According to DFT-r2SCAN, Rb2NaBiF6 (space group Fm-3m) (remark: without LO-TO splitting) has a highest zone-center phonon of 481 cm-1.
In experiments on ZnAl2Se4 (I-4), the band gap is 3.68 eV (single crystal, 10 K, direct, from A exciton series limit, E||c, excitonic reflection spectra). According to G₀W₀@r2SCAN, defect chalcopyrite zinc aluminum selenide (start: r²SCAN) has a least direct gap by G0W0 from r2SCAN of 3.92 eV and an excess of the least direct gap over the band gap by G0W0 from r2SCAN of 0.00 eV.
At the DFT-r2SCAN level, CdSi(BO3)2 (space group R-3) shows an electronic permittivity of 3.26, a lowest optical vibration at Γ of 152 cm⁻¹ and a highest vibration at Γ, with the longitudinal shift of 1434 cm⁻¹.
According to RPBE against the same mixture, LuCu3(BO3)2 (space group R-3) (compare: mixture) has an energy in RPBE above the mixture of its competing phases of 99 meV per atom.
At the DFT-r2SCAN level, Na2Zn(SeO3)2 (space group R-3) shows a density of 4.30 g/cm³, an energy above competing phases of 27 meV/atom and a cohesive energy of 3.72 eV/atom.
At the r2SCAN+rVV10 level, TlAl2AsSe6 (space group P1) shows a lowest optical vibration of 24 cm⁻¹, a highest vibration at Γ, with the longitudinal shift of 411 cm⁻¹ and a frequency of Tl in step with its own copies of 31 cm⁻¹.
According to DFT-HSE06, Tl2CdSiTe4 (space group I-42m) has a calculated band gap of 1.06 eV.
According to DFT-HSE06, chalcopyrite BeGeN2 has a volume of 9.1 Å³/atom.
According to DFT-HSE06, LiCa4N2F3 (space group C2/m) has a calculated least direct gap of 3.31 eV.
According to r2SCAN+D4, HgPt3Se2 (space group R-3m) has a formation energy of -0.10 eV/atom.
At the r2SCAN+rVV10 level, MgRhH2 (space group P4/mmm) shows a highest plasma frequency of any direction of 7.10 eV and a difference between the highest and the lowest plasma frequency of 3.61 eV.
According to PET-OMAD, quasi-harmonic to first order (on a structure that the potential relaxed and DFT didn't), ZrAuAl (space group F-43m) has a mean linear thermal expansion at 300 K by a learned potential of 7.0 10⁻⁶/K, a mean linear thermal expansion from 300 to 1000 K by a learned potential of 7.4 10⁻⁶/K, a mean Grüneisen parameter at 300 K by a learned potential of 1.39, a thermal expansion along a at 300 K by a learned potential of 7.0 10⁻⁶/K, a thermal expansion along b at 300 K by a learned potential of 7.0 10⁻⁶/K and a thermal expansion along c at 300 K by a learned potential of 7.0 10⁻⁶/K.
At the r2SCAN, of the electrons alone, at long wavelengths level, SbTeI (space group Pnma) shows a birefringence of 0.813 and a refractive index of 3.347.
At the r2SCAN+rVV10 level, MnPtO3 (space group R3c) shows a density of 9.06 g/cm³, an energy above competing phases of 283 meV/atom and a cohesive energy of 4.80 eV/atom.
According to phonons alone in PBEsol, at 300 K, ThSnSe (space group P4/nmm) has a mean free path of electrons at 300 K of 17.3 nm.
According to r2SCAN+rVV10, BiBrF2 (space group Pmmn) has a magnetic moment of 0.00 μB/atom.